bare TiN(100), Mo(CO)6 adsorbed on a full inhibitor layer of thiophene (bound by thiophene → C4H3S* + ½ H2; 3.9 per nm²), 1.78 nm² cell; optB88-vdW//r²SCAN+rVV10 (remark: not checked against measurements; its electronic state is in doubt); molecular adsorption energy (negative if bound) -0.67 eV
OH-terminated amorphous HfO₂ (6.7 OH nm⁻²), reaction Hf(NO3)4 → Hf(NO3)3* + NO3* at a full inhibitor layer of acetic acid (bound by AcOH + OH* → C2H3O2* + H2O; 6.7 per nm²), less one molecule per cell,, 1.19 nm² cell; rev-vdW-DF2//r²SCAN+rVV10 (remark: not checked against measurements; an unconfirmed saddle; one patch of a glass that a learned potential made); transition-state energy (relative to the separated reactants) 0.73 eV; activation barrier (from the adsorbed state) 2.09 eV; shift of the transition-state energy by the inhibitor (inhibited less uninhibited surface, each at its best site) 2.49 eV
bare W(110), MoF6 adsorbed on a full inhibitor layer of butylphosphonic acid (bound by BuPO3H2 → PC4H10O3* + ½ H2; 5.4 per nm²), 1.48 nm² cell; transition-state theory on r²SCAN+rVV10 (remark: not checked against measurements; each molecule is taken to wait as the bound ion; the adsorbed precursor is ionized, so this holds only at about one per cell; with estimated vibrations); Arrhenius activation energy of molecular desorption (400 °C) 1.97 eV; log10 of the prefactor of molecular desorption in s⁻¹ (400 °C) 15.3; log10 of the rate constant of molecular desorption in s⁻¹ (250 °C) -3.7; log10 of the rate constant of molecular desorption in s⁻¹ (400 °C) 0.6; log10 of the rate constant of molecular desorption in s⁻¹ (550 °C) 3.2
OH-terminated amorphous SiO₂ (4.1 OH nm⁻²), reaction [C8H17O3P]H* + MoCl5 → [C8H17O3P]MoCl4* + HCl at a full inhibitor layer of octylphosphonic acid (bound by OctPO3H2 + OH* → PC8H18O3* + H2O; 4.1 per nm²), less one molecule per cell,, 1.45 nm² cell, gas at 10 Pa; transition-state theory on rev-vdW-DF2//r²SCAN+rVV10 (remark: not checked against measurements; from a constrained structure, not a true saddle; one patch of a glass that a learned potential made; the products lie above the transition state; the reference layer relaxed to a lower form; the slab has a lower form; with estimated vibrations); log10 of the rate constant of the reaction from the adsorbed state in s⁻¹ (400 °C) 2.0